DFT results

hexagonal La2O3, N diffusing interstitially, path: the lowest for long-range travel within one plane, charge -3 by DFT (PBEsol) (remark: not checked against measurements) → migration barrier 1.29 eV, migration volume (positive if pressure raises the barrier) 20.5 Å³, slope of the migration barrier with tensile biaxial strain in the (001) plane 102 meV/%, slope of the migration barrier with tensile strain under uniaxial stress along [100] (minimum over orientations) -36 meV/%, slope of the migration barrier with tensile strain under uniaxial stress along [100] (maximum over orientations) 66 meV/%
Zr adatom on Al-terminated D023 Al3Zr(001), ideal cut, lowest-energy termination by RPBE (remark: the same calculation in r2SCAN missed its lab check on pure metals' adatoms; its lowest form is Zr on Al's site plus Al adatom; this ideal face wouldn't be stable in equilibrium) → migration barrier 1.88 eV, activation energy of diffusion, formation plus migration (stoichiometric crystal at 300 °C) 2.72 eV, saddle-point energy relative to the unreconstructed defect 0.91 eV